Simulation summary

| Crystal | Symmetry | Case | Method | Remark | Result |
|---|---|---|---|---|---|
| Na2ZnSiO4 | Pc | - | DD-r2SCANH with spin-orbit coupling | - | computed band gap 7.4 eV |
| Ba7Bi3O2 | I4/mmm | - | r2SCAN+rVV10 | - | volume 35 Å³ per atom |
| pyrochlore Mn2O7Y2 | - | - | HSE | - | computed least direct gap 2.71 eV; computed band gap with spin-orbit coupling 2.70 eV |
| ClGdTe | Pmmn | - | Meep, on r2SCAN with the gap of HSE06 | - | wire-grid extinction ratio at 193 nm 37.8 dB; wire-grid transmittance at 193 nm 28 % |
| ullmannite-type NiSbSe | - | - | r2SCAN+rVV10 | - | density 7.69 g/cm³; energy above competing phases -28 meV/atom; cohesive energy 3.80 eV/atom; states at Fermi level 0.45 per eV per atom |
| Al5P3Se3 | Pmm2 | - | HSE | - | volume 23 Å³ per atom |
| Ba3O9Y4 | R3 | (10-17) surface plane | r²SCAN | - | surface energy 1.1 J/m² |
| CrO7P2 | P2_1 | temperature: 300 | HSE | without scattering by spins | lattice thermal conductivity in its best direction at 300 K by the Boltzmann equation in HSE06 6.31 W/(m K); mean lattice thermal conductivity with one isotope of each element at 300 K by the Boltzmann equation in HSE06 4.70 W/(m K); lattice thermal conductivity along a at 300 K by the Boltzmann equation in HSE06 6.26 W/(m K); lattice thermal conductivity along b at 300 K by the Boltzmann equation in HSE06 4.17 W/(m K); lattice thermal conductivity along c at 300 K by the Boltzmann equation in HSE06 4.02 W/(m K) |
| Ag2BaSn2 | I4/mmm | (101) surface plane | r2SCAN+rVV10 | - | surface energy 0.9 J/m² |
| NTi3Zr | Pm-3m | - | r²SCAN | - | net moment 0.0 μB per atom |
| Sc10Ge3Te3 | P-62m | - | r²SCAN | - | density 5.12 g/cm³; energy above competing phases 57 meV/atom; cohesive energy 4.59 eV/atom; states at Fermi level 0.53 per eV per atom |
| CaRh2 | Fd-3m | - | r²SCAN | the magnetic order is undecided | largest atomic moment 0.24 μB; magnetisation 0.10 T; size of the spin polarisation at Fermi level 35 %; lead of parallel spins over the best other order 3 meV per magnetic atom |
| FeO6SbSr | P312 | - | r²SCAN | - | computed band gap 1.7 eV |
| GaO3Si | P4_32_12 | - | r²SCAN | - | energy of formation -2.4 eV per atom |
| S7Sc5 | C2/m | - | r2SCAN, for the best-conducting or the mean polarisation | above a zero of ε1 at 1.03 eV that is too damped to count | energy of the lowest plasmon for the best-conducting or the mean polarisation 19.52 eV |
| Ba2KO | Cmme | - | r2SCAN+rVV10 | - | density 2.47 g/cm³; energy above competing phases 5 meV/atom; cohesive energy 3.46 eV/atom; states at Fermi level 0.55 per eV per atom |